Computed values

1. IrF4 adsorbed on Al/Ir-terminated IrAl(110): RPBE//rev-vdW-DF2 (remark: the same calculation in rev-vdW-DF2 missed its lab check on binding energies) G_ads (harmonic), 10 Pa, 200 °C -2.16 eV, G_ads (harmonic), 10 Pa, 300 °C -1.86 eV, G_ads (harmonic), 10 Pa, 400 °C -1.58 eV
2. gas-phase reaction BiF3 + H2O → BiF2(OH) + HF: transition-state theory on CCSD(T)//PBE0-D3(BJ) (remark: not checked against measurements; the saddle lies below the separated products; the barrier from the reactants' complex may be much higher) log10(k′/s⁻¹), with k′ the pseudo-first-order rate constant at 100 Pa co-reactant and 200 °C 1.5, log10(k′/s⁻¹), with k′ the pseudo-first-order rate constant at 100 Pa co-reactant and 300 °C 1.7, log10(k′/s⁻¹), with k′ the pseudo-first-order rate constant at 100 Pa co-reactant and 400 °C 1.8
3. the second transition state in the aqueous cleavage of the Si-N bond of Si(NHSiH3)(OH)2-NHSiH3 (a cluster model of silicon nitride) by acid hydrolysis with H3O⁺, 3 further explicit waters, etchant at 1 mol/L, associative path; at this point: H transfer: B3LYP-D4/C-PCM length of the Si–N bond to the leaving group 1.722 angstrom, magnitude of the imaginary vibrational frequency 501 cm-1
4. NiAl(110)/3C-SiC(111) CSL heterointerface (Si-terminated SiC) with interstitial C, one solute per 1.16 nm² of interface, lattice-matched at 10:14 surface cells with a 10.9° twist, mismatch strain of 1.4% and -0.6% taken up by SiC: RPBE (remark: the same calculation in r2SCAN missed its lab check; an idealized interface, with no sites tried inside the SiC; includes a transfer of charge that parted faces wouldn't have) change in Griffith work of interfacial separation per solute atom (Rice-Wang, negative if embrittling), solute on the SiC fracture surface -0.47 eV
5. surface reaction SiH4_ads → SiH3_ads + H_ads on Mo(110) with 8.0 × 10¹⁴ cm⁻² of preadsorbed O, in-plane cell area 1.12 nm²: harmonic transition-state theory on r2SCAN+rVV10//rev-vdW-DF2 (remark: the same calculation in rev-vdW-DF2 missed its lab check on clean surfaces' barriers; the layer rearranges into a higher form than its reference, and a lower one may exist) log10 of the unblocked reaction probability per gas-surface encounter at 300 °C (no blocking by the layer) 0.0
6. the aqueous half-reaction [WO(OH)2(H2O)3]²⁺ + H⁺ + e⁻ ⇌ [WO(OH)(H2O)4]²⁺: ωB97M-V/SMD//B3LYP-D4 with 12 explicit outer waters (remark: the method's mean absolute error on like measurements is 0.19 V) E° vs SHE 0.06 V
7. F at an interstitial site in amorphous Ga-Zn oxide (Ga:Zn = 2:1 at. ratio), fluoride site at q = -1, F–Zn bond lengths 1.97 and 2.01 Å, Fermi level at the CBM, referenced to ½F2: HISS (remark: a learned potential made the glass; not checked against measurements; one site in one model) defect formation energy, q = -1 -4.46 eV
8. the gas-phase dissociation MoCl3Br → MoCl3 + Br: ωB97M-V//ωB97X-D3(BJ) (remark: not checked against measurements) bond dissociation energy at 0 K 2.61 eV
9. the gas-phase oxidative addition Pt(CH3)2(CO)2 + H2 → PtH2(CH3)2(CO)2: ωB97M-V//ωB97X-D3(BJ) (remark: this method missed its lab check on activation energies) enthalpy barrier at 298 K with respect to the free reactants on the singlet potential energy surface 107.5 kJ mol⁻¹
10. CH3NC(CH3)NCH(ads) on Cu(111): rev-vdW-DF2 q_ads (Bader) -0.56 e, Δφ on adsorption at 0.9 nm² per adsorbate -1.52 eV, highest unscaled harmonic adsorbate frequency ω_max 3052 cm-1
11. MgI⁺ formation from gas-phase MgI2 (e⁻ + MgI2 → MgI⁺ + I + 2e⁻): ωB97M-V//ωB97X-D3(BJ) (remark: not checked against measurements) 0 K thermochemical threshold energy 10.72 eV
12. bare tungsten(110), reaction Hf(OtBu)4 → C16H35HfO4* + H* (by C-H scission; Hf(OtBu)4 = tetrakis(tert-butoxo)hafnium) at a full inhibitor layer of bis(dimethylamino)dimethylsilane (bound by SiMe2(NMe2)2 → SiC4H12N* + C2H6N*; 1.3 per nm²), A = 1.48 nm² per cell: r2SCAN+rVV10 (remark: the inhibitors move aside, over an unknown barrier) net Bader charge of the reacting W atom at the TS 0.09 e, net Bader charge of the reacting C atom at the TS -0.25 e, net Bader charge of the reacting H atom at the TS -0.17 e
13. InGaZnO4 (amorphous), O atom (neighbours Ga at 1.87 Å (which has 4 O), Zn at 1.92 Å (3 O), Zn at 2.08 Å (4 O), Zn at 2.19 Å (5 O)), quenched, defect-free, sample ID 8: r2SCAN ΔSCF (remark: not checked against measurements; a learned potential made the glass) O 1s core-level shift (CLS) from the mean O binding energy in the pristine film 0.36 eV
14. Hf0.5Zr0.5O2 (polar orthorhombic Pca2₁) doped with La on 6.25% of the cation sublattice and charge-balanced by vacancies on 1.56% of O sites, 0 GPa, Hf15Zr15La2O63 quasirandom supercell, single configuration: HSE06 (remark: not checked against measurements) mean optical dielectric constant 4.51
15. bare cobalt(0001), MoCl5 adsorbed on a full inhibitor layer of 3-hexyne (bound by hexyne → C6H9* + ½ H2; 3.4 per nm²), A = 1.47 nm² per cell: r2SCAN+rVV10 (remark: not checked against measurements; the adsorbed precursor is ionized, so this holds only at about one per cell) E_ads of the molecule (negative = bound) -1.82 eV
16. low quartz (SiO2), Br at the O position, total magnetic moment 0 μB for q = +1 and 1 μB for q = 0: HISS (remark: one vibration describes it poorly; from an extrapolated curve; such values missed their lab check) S (q = 0, from the q = +1 geometry) 84
17. InGaZnO4:Y (R3m, 25% substitution on the In site, [Y] = 3.1×10²¹ cm⁻³), crystalline, separate Ga and Zn layers, periodic dopants (q = 0), cell fixed to the undoped r2SCAN lattice: r2SCAN (remark: not checked against measurements) average linear lattice strain if the cell were allowed to relax 0.440 %, relative c-axis expansion expected on cell optimization -0.446 %, stress-free strain perpendicular to c 0.884 %, linear lattice strain per unit dopant concentration 1.44 Å^3, calculated lattice-strain contribution to the doping-induced band gap change -0.028 eV
18. slab model of the orthorhombic Pca21 ZrO2 (100) surface (free-standing, 6 cation layers), polar axis: c, adsorbed HCl: 2 per face, cell area: 26 Å²: r2SCAN+rVV10 (remark: not checked against measurements) layer-resolved ECoN averaged over both slab faces, cation layer 1 from the surface 6.4, layer-resolved ECoN averaged over both slab faces, cation layer 2 from the surface 6.6, layer-resolved ECoN averaged over both slab faces, cation layer 3 from the surface 6.7
19. Mo(C6H6)2 adsorbate on a hydroxylated monoclinic HfO2(-111) surface with terminal and bridging OH coverages of 2.3 and 2.3 per nm², respectively, molecular adsorbate, areal density 0.76 nm⁻²: ωB97M-V//r2SCAN+rVV10 (remark: not checked against measurements) electronic adsorption energy ΔE_ads, exothermic negative -0.89 eV
20. aqueous In(OH)F(H2O)-OIn(OH)2(H2O) + H3PO4 reaction (In–O cleavage, In2O3 cluster model), 3 additional explicit H₂O, etchant at 1 mol L⁻¹, path starting with binding of the new group at the metal center: B3LYP-D4/C-PCM (remark: this method missed its lab check; the metal has fewer neighbors than in many solids, so may react far more easily than its film; the metal may hold too few waters; ωB97M-V's barriers on metals are below measured ones; forms with a further bridge, which can be much lower, were left out) Gibbs free energy increase at 25 °C between the two points that define the ωB97M-V barrier 38.6 kJ mol⁻¹
21. Cl-loss channel forming Mo(CF3)Cl4⁻ in DEA to gaseous Mo(CF3)Cl5: B2GP-PLYP-D3(BJ)//ωB97X-D3(BJ) (remark: not checked against measurements) 0 K thermochemical threshold energy -2.34 eV
22. amorphous phase of In-Ga-Zn-O with 1:1:2 cation stoichiometry, H atom (of a hydroxyl; nearest O at 0.969 and 2.32 Å; its O has Ga at 2.04 Å (which has 5 O), Zn at 2.12 Å (4 O), Zn at 2.16 Å (4 O)) at interstitial H (charge -1; as a hydroxyl; nearest metals Ga at 2.3 Å, Zn at 2.4 Å, Zn at 2.5 Å, Zn at 2.5 Å and In at 3.1 Å): LAK on r2SCAN geometries (remark: such values missed their lab check, which had only other elements; a learned potential made the glass; it may ionize in a larger cell; metals trap two of the electrons, and in HSE06 such forms are almost never as stable as charge +1) electric quadrupole coupling constant C_Q of the ²H nucleus 0.296 MHz, quadrupolar asymmetry parameter ηQ 0.02
23. ZrO2 (polar orthorhombic Pca2₁) doped with Mg on 3.12% of the cation sublattice and charge-balanced by vacancies on 1.56% of O sites, (001) film, 0% biaxial strain, Zr31MgO63 SQS cell, homogeneous polarization switching via the tetragonal phase: r2SCAN+rVV10 (remark: not checked against measurements) polarization reversal barrier 32.5 meV per formula unit, total energy change on polarization reversal with the dopant configuration frozen 7.9 meV per formula unit, spontaneous polarisation along c, taken as half the switched charge 49.4 μC/cm2
24. cation-anion co-doped bulk Al0.75Sc0.25N in the graphite-like hexagonal phase (sheets held planar, Zn replacing 8.33% of cations and O replacing 8.33% of anions), 0 GPa, Al32Sc12Zn4N44O4 quasirandom supercell, single configuration: r2SCAN+rVV10 cell volume divided by the number of cation sites 21.45 Å^3, c/a 1.262